First-principles data

At the isotropic Eliashberg theory in PBEsol level, GaTa5Hf2 (space group P4/mmm) shows a superconducting critical temperature Tc from the isotropic Eliashberg equations of 7.6 K. At the r2SCAN, from the Fermi surface level, RhRu3Ge4 (space group R3) shows a mean plasma frequency of 1.77 eV.